Crystal, Case, Functional, Remark, Result
bare silicon (100) with p(2×2) dimer buckling, "one impact of a neutral 25 eV Xe atom, normal impact on a slab at 0 K, aimed 0.1 Å away from the topmost Si, with a top Si atom 0.10 Å off the incident axis and another Si, 1.4 Å deep, 1.82 Å off it, signed depth from the topmost host atom, negative outward", r²SCAN molecular dynamics, "one trajectory, not a mean", kinetic energy of the slab (at 551.4 fs) 4.81 eV; kinetic energy of the slab (at 593.4 fs) 4.83 eV
clean Si₀.₅Ge₀.₅(100) with the p(2×2) buckled-dimer reconstruction, "one impact of a neutral 50 eV Ar atom, 0° off-normal, 0 K slab, initial line of flight 0.80 Å from Ge in the top layer and 1.81 Å from Ge at z = 1.5 Å, depth z positive into the slab from the outermost host atom", r²SCAN molecular dynamics, "one trajectory, not a mean", kinetic energy of the slab (at 24.1 fs) 18.92 eV; kinetic energy of the slab (at 30.4 fs) 22.60 eV; kinetic energy of the slab (at 42.5 fs) 22.76 eV; kinetic energy of the slab (at 75.5 fs) 32.66 eV; kinetic energy of the slab (at 198.7 fs) 14.80 eV; kinetic energy of the slab (at 276.7 fs) 13.78 eV